## amorphous In2O3, H atom (neighbours In at 1.87 Å (which has 5 O), In at 2.08 Å (3 O), In at 2.38 Å (5 O); nearest O at 2.48 and 2.66 Å) at an O vacancy holding one H (charge -1; as H on metal; the missing O was bonded to 3 In; nearest metals In at 1.7 Å, In at 1.9 Å, In at 2.2 Å, In at 3.3 Å and In at 3.7 Å)
HSE06 on r2SCAN geometries results
remark: such values missed their lab check, which had only other elements; a learned potential made the glass; the structure isn't a minimum in HSE06; it may ionize in a larger cell; metals trap two of the electrons, and in HSE06 such forms are almost never as stable as charge +1
quadrupole coupling C_Q of ²H: 0.040 MHz
field-gradient asymmetry η: 0.49

## amorphous InGaZnO_x (In/Ga/Zn molar ratio 1/1/4), H atom (neighbours In at 1.83 Å (which has 5 O), In at 2.06 Å (4 O), Zn at 2.16 Å (4 O); nearest O at 2.34 and 2.51 Å) at interstitial H (charge -1; as H on metal; nearest metals In at 1.8 Å, In at 2.1 Å, Zn at 2.2 Å, Zn at 2.4 Å and Zn at 3.2 Å)
HSE06 on r2SCAN geometries results
remark: such values missed their lab check, which had only other elements; a learned potential made the glass; usually not the lowest form at this charge
quadrupole coupling C_Q of ²H: 0.038 MHz
field-gradient asymmetry η: 0.68

## amorphous InGaZnO_x (In/Ga/Zn molar ratio 1/4/1), H atom (of a hydroxyl; nearest O at 1.003 and 1.60 Å; its O has Ga at 1.93 Å (which has 4 O), Ga at 1.98 Å (5 O)) at interstitial H (charge +1; as a hydroxyl; nearest metals Ga at 2.3 Å, Ga at 2.4 Å, Ga at 2.7 Å, Ga at 3.0 Å and Ga at 3.0 Å)
HSE06 on r2SCAN geometries results
remark: such values missed their lab check, which had only other elements; a learned potential made the glass
quadrupole coupling C_Q of ²H: 0.186 MHz
field-gradient asymmetry η: 0.10

## amorphous InGaO_x (In/Ga = 2/1), H atom (neighbours Ga at 1.65 Å (which has 3 O), In at 2.03 Å (4 O); nearest O at 2.67 and 2.71 Å) at an O vacancy holding two H (charge 0; as two H on metals; the missing O was bonded to 2 In and 1 Ga; nearest metals Ga at 1.9 Å, In at 2.0 Å, In at 2.1 Å, In at 3.4 Å and In at 3.8 Å)
LAK on r2SCAN geometries results
remark: such values missed their lab check, which had only other elements; a learned potential made the glass; the structure isn't a minimum in HSE06; includes a lasting rearrangement of the glass
quadrupole coupling C_Q of ²H: 0.068 MHz
field-gradient asymmetry η: 0.21

## amorphous GaZnO_x (Ga/Zn = 1/1), H atom (neighbours Zn at 1.72 Å (which has 3 O), Zn at 1.83 Å (3 O), Ga at 2.08 Å (4 O); nearest O at 2.46 and 2.65 Å) at an O vacancy holding one H (charge +1; as H on metal; the missing O was bonded to 1 Ga and 3 Zn; nearest metals Zn at 1.9 Å, Zn at 1.9 Å, Ga at 2.0 Å, Zn at 2.4 Å and Zn at 3.7 Å)
LAK on r2SCAN geometries results
remark: such values missed their lab check, which had only other elements; a learned potential made the glass
quadrupole coupling C_Q of ²H: 0.053 MHz
field-gradient asymmetry η: 0.43

## amorphous InGaZnO_x (In/Ga/Zn molar ratio 2/1/3), H atom (neighbours Zn at 1.61 Å (which has 3 O), Zn at 1.80 Å (3 O); nearest O at 2.65 and 2.66 Å) at an O vacancy holding one H (charge -1; as H on metal; the missing O was bonded to 2 In and 2 Zn; nearest metals Zn at 1.5 Å, In at 1.7 Å, Zn at 2.1 Å, In at 2.5 Å and In at 3.5 Å)
HSE06 on r2SCAN geometries results
remark: such values missed their lab check, which had only other elements; a learned potential made the glass; it may ionize in a larger cell; metals trap two of the electrons, and in HSE06 such forms are almost never as stable as charge +1
quadrupole coupling C_Q of ²H: 0.056 MHz
field-gradient asymmetry η: 0.53

## amorphous In-Ga-Zn oxide (In:Ga:Zn = 3:2:1), H atom (neighbours In at 1.93 Å (which has 5 O), In at 2.22 Å (5 O), In at 2.23 Å (5 O); nearest O at 2.61 and 2.66 Å) at an O vacancy holding one H (charge +1; as H on metal; the missing O was bonded to 3 In and 1 Ga; nearest metals In at 2.1 Å, In at 2.3 Å, In at 2.3 Å, Ga at 2.4 Å and Ga at 3.7 Å)
r2SCAN meta-GGA results
remark: such values missed their lab check, which had only other elements; a learned potential made the glass
quadrupole coupling C_Q of ²H: 0.020 MHz
field-gradient asymmetry η: 0.48

## amorphous In-Ga oxide (In:Ga = 1:5), H atom (neighbours Ga at 1.57 Å (which has 3 O), Ga at 2.03 Å (3 O); nearest O at 2.50 and 2.59 Å) at an O vacancy holding one H (charge -1; as H on metal; the missing O was bonded to 3 Ga; nearest metals Ga at 1.4 Å, Ga at 1.9 Å, Ga at 2.0 Å, Ga at 3.2 Å and Ga at 3.5 Å)
HSE06 on r2SCAN geometries results
remark: such values missed their lab check, which had only other elements; a learned potential made the glass; metals trap two of the electrons, and in HSE06 such forms are almost never as stable as charge +1
quadrupole coupling C_Q of ²H: 0.071 MHz
field-gradient asymmetry η: 0.37

## amorphous InZnO_x (In/Zn = 1/3), H atom (neighbours Zn at 1.55 Å (which has 3 O), Zn at 1.74 Å (3 O); nearest O at 2.37 and 2.41 Å) at an O vacancy with one H 3.5 Å away (charge -1; as H on metal; the missing O was bonded to 1 In and 3 Zn; the metals nearest to the vacant site are Zn at 1.5 Å, Zn at 2.0 Å, Zn at 2.1 Å, In at 2.1 Å and In at 3.5 Å)
r2SCAN meta-GGA results
remark: such values missed their lab check, which had only other elements; a learned potential made the glass; it may ionize in a larger cell; metals trap two of the electrons, and in HSE06 such forms are almost never as stable as charge +1
quadrupole coupling C_Q of ²H: 0.066 MHz
field-gradient asymmetry η: 0.47

## amorphous Ga-Zn oxide (Ga:Zn = 1:2), H atom (of a hydroxyl; nearest O at 0.974 and 2.00 Å; its O has Ga at 1.94 Å (which has 3 O), Ga at 1.99 Å (5 O)) at interstitial H (charge -1; as a hydroxyl; nearest metals Ga at 2.3 Å, Ga at 2.5 Å, Ga at 2.5 Å, Zn at 3.0 Å and Zn at 3.5 Å)
HSE06 on r2SCAN geometries results
remark: such values missed their lab check, which had only other elements; a learned potential made the glass; metals trap two of the electrons, and in HSE06 such forms are almost never as stable as charge +1
quadrupole coupling C_Q of ²H: 0.267 MHz
field-gradient asymmetry η: 0.10

## non-crystalline Ga2O3, H atom (neighbours Ga at 1.68 Å (which has 2 O), Ga at 1.90 Å (4 O); nearest O at 2.32 and 2.45 Å) at an O vacancy with one H 2.4 Å away (charge -1; as H on metal; the missing O was bonded to 4 Ga; the metals nearest to the vacant site are Ga at 1.2 Å, Ga at 1.5 Å, Ga at 3.2 Å, Ga at 3.4 Å and Ga at 3.4 Å)
LAK on r2SCAN geometries results
remark: such values missed their lab check, which had only other elements; a learned potential made the glass; metals trap two of the electrons
quadrupole coupling C_Q of ²H: 0.064 MHz
field-gradient asymmetry η: 0.26

## amorphous In-Ga-Zn oxide (In:Ga:Zn = 2:3:1), H atom (of a hydroxyl; nearest O at 0.967 and 2.56 Å; its O has Zn at 2.01 Å (which has 5 O), Ga at 2.16 Å (5 O), In at 2.31 Å (5 O)) at interstitial H (charge -1; as a hydroxyl; nearest metals Zn at 2.4 Å, In at 2.5 Å, In at 2.5 Å, Ga at 2.7 Å and Ga at 2.7 Å)
LAK on r2SCAN geometries results
remark: such values missed their lab check, which had only other elements; a learned potential made the glass; metals trap two of the electrons, and in HSE06 such forms are almost never as stable as charge +1
quadrupole coupling C_Q of ²H: 0.290 MHz
field-gradient asymmetry η: 0.02

## amorphous GaZnO_x (Ga/Zn = 2/1), H atom (neighbours Ga at 1.61 Å (which has 2 O), Zn at 1.69 Å (3 O); nearest O at 2.41 and 2.44 Å) at an O vacancy with one H 2.2 Å away (charge -1; as H on metal; the missing O was bonded to 2 Ga and 1 Zn; the metals nearest to the vacant site are Ga at 1.2 Å, Zn at 1.9 Å, Ga at 2.4 Å, Ga at 2.7 Å and Zn at 3.1 Å)
LAK on r2SCAN geometries results
remark: such values missed their lab check, which had only other elements; a learned potential made the glass; metals trap two of the electrons
quadrupole coupling C_Q of ²H: 0.093 MHz
field-gradient asymmetry η: 0.31

## amorphous Ga-Zn oxide (Ga:Zn = 5:1), H atom (neighbours Ga at 1.71 Å (which has 4 O), Zn at 1.74 Å (4 O); nearest O at 2.56 and 2.57 Å) at interstitial H (charge -1; as H on metal; nearest metals Ga at 1.7 Å, Zn at 1.7 Å, Ga at 3.0 Å, Ga at 3.1 Å and Ga at 3.2 Å)
r2SCAN meta-GGA results
remark: such values missed their lab check, which had only other elements; a learned potential made the glass; usually not the lowest form at this charge; includes a lasting rearrangement of the glass
quadrupole coupling C_Q of ²H: 0.069 MHz
field-gradient asymmetry η: 0.14

## InGaZnO4 in a low-density amorphous state at 5.53 g/cm³, H atom (neighbours Zn at 1.63 Å (which has 3 O), In at 1.89 Å (5 O); nearest O at 2.70 and 2.74 Å) at an O vacancy holding one H (charge -1; as H on metal; the missing O was bonded to 3 In and 1 Zn; nearest metals Zn at 2.1 Å, In at 2.3 Å, In at 2.5 Å, In at 2.5 Å and In at 2.8 Å)
r2SCAN meta-GGA results
remark: such values missed their lab check, which had only other elements; a learned potential made the glass; it may ionize in a larger cell; metals trap two of the electrons, and in HSE06 such forms are almost never as stable as charge +1
quadrupole coupling C_Q of ²H: 0.075 MHz
field-gradient asymmetry η: 0.20

## amorphous InGaZnO_x (In/Ga/Zn molar ratio 5/1/6), H atom (neighbours Zn at 1.67 Å (which has 3 O), In at 1.84 Å (5 O); nearest O at 2.46 and 2.65 Å) at an O vacancy with one H 2.7 Å away (charge -1; as H on metal; the missing O was bonded to 1 In and 3 Zn; the metals nearest to the vacant site are Zn at 1.6 Å, Zn at 1.8 Å, In at 2.0 Å, Zn at 2.2 Å and Zn at 3.1 Å)
HSE06 on r2SCAN geometries results
remark: such values missed their lab check, which had only other elements; a learned potential made the glass; it may ionize in a larger cell; metals trap two of the electrons, and in HSE06 such forms are almost never as stable as charge +1
quadrupole coupling C_Q of ²H: 0.079 MHz
field-gradient asymmetry η: 0.23